compound  system  method  remark  ²⁷Al principal hyperfine constant Aii (smallest in magnitude) [MHz]  ²⁷Al principal hyperfine constant Aii (middle in magnitude) [MHz]  principal ²⁷Al hyperfine coupling of largest magnitude [MHz]
alpha-Al2O3  vacancy-hafnium pair (VAl–HfAl), charge 0, spin 1, about C1 symmetry, nucleus: Al with 6 O at 1.83 to 1.96 Å, 1.88 Å from the atom with the most spin  HSE06  the isotropic part lacks core polarization  -8.38  -10.4  -10.5